{"formula": "GaO2Pd", "sg": "#194", "case": "neutral H_{i} center, 32-atom cell", "xc": "MS-PBEl", "density of states within about 0.4 eV of the Fermi energy [states/eV per atom]": 0.139}
{"formula": "HgSSe2Zn2", "sg": "#8", "case": "neutral Zn_{Hg} center, 36-atom cell", "xc": "DD-r2SCANH", "theoretical largest eigenvalue gap in the neighborhood of the Fermi level [eV]": 1.753, "theoretical energy of the lowest unoccupied state relative to the highest occupied state [eV]": 1.753}
{"formula": "Al4Pt2Ru", "sg": "#166", "xc": "HSE", "theoretical band gap Eg [eV]": 0.00}
{"formula": "AsFr3", "sg": "#194", "xc": "HSE", "remark": "doubtful: it includes the strain energy of another functional's geometry", "enthalpy of formation [eV per atom]": -0.20}
{"formula": "HfFe4Al", "sg": "F-43m", "xc": "WC", "density of states within about 0.4 eV of the Fermi energy [states/eV per atom]": 0.812, "spin polarization near the Fermi level [%]": -0.24, "largest on-site spin moment [Bohr magnetons]": 1.560}
{"formula": "CrS2", "sg": "#160", "case": "sheet, 3 layers", "xc": "HISS", "remark": "doubtful", "harmonic average of the effective mass of holes over crystal directions [mₑ]": 0.508}
{"formula": "Ga2Ru2Sc", "sg": "#127", "xc": "GGA-PBEsol", "frequency of the lowest Γ-point optical mode (negative values denote imaginary frequencies) [1/cm]": 11.67}
{"formula": "SnSi11", "sg": "P31m", "case": "neutral Si interstitial, 36-atom cell, Sn-rich", "xc": "BEEF-vdW", "remark": "doubtful: it includes the strain energy of another functional's geometry", "defect formation energy [eV]": 3.20}
{"formula": "(11-20) CrRbSe2 surface", "sg": "#160", "case": "5.7 Å film", "xc": "GGA-PBEsol", "largest on-site spin moment [Bohr magnetons]": 3.096}
{"formula": "BNi6Y2", "case": "(111) film, about 9 Å thick (on the ordered crystal's own axes)", "xc": "r²SCAN", "density of states within about 0.2 eV of the Fermi energy [states/eV per atom]": 0.497}
{"formula": "(0 1 0) CdPb2SeTe2 surface", "sg": "#44", "case": "12.4 Å film", "xc": "r²SCAN", "ionization potential (IP) [eV]": 4.51}
{"formula": "PtNi3Al4", "sg": "I4/mmm", "case": "(100) surface, 4.1 Å film", "xc": "HISS", "remark": "doubtful: it includes the strain energy of another functional's geometry", "surface energy [J/m2]": 1.77}
{"formula": "Ge6Os7Yb4", "sg": "#229", "case": "neutral v_{Ge} center, 34-atom cell, from the pure elements", "xc": "HSE", "remark": "doubtful: it includes the strain energy of another functional's geometry", "defect formation energy [eV]": 3.30}
{"formula": "Nb10Mo", "sg": "C2/m", "case": "(001) surface, 12.3 Å film", "xc": "SG4", "WF [eV]": 3.73}
{"formula": "CoFe3NbZr", "sg": "#160", "xc": "mBEEF", "remark": "not the ground state; doubtful: it includes the strain energy of another functional's geometry", "ΔE_mix vs. F-43m ZrNbCo4 and F-43m ZrNbFe4 [meV/atom]": 6.316}
{"formula": "HgInCl", "sg": "I4/mmm", "xc": "HSE", "density of states within about 0.4 eV of the Fermi energy [states/eV per atom]": 0.078}